Simulation summary

crystal; symmetry; theory; result
RuZrSb(110) surface; F-43m; r²SCAN; surface energy per unit area 1.45 J m-2
alpha-beryllium sulphate; -; diffusion Monte Carlo on cohesion (with LDA's fixed nodes, against r²SCAN); DMC correction to E_coh -0.14 eV/atom
CaNiScO4; P212121; r²SCAN+U; formation energy per atom -2.67 eV/atom
Rb3Y2As3O12; C2; DD-RSH-CAM with spin-orbit coupling; calculated E_gap 8.36 eV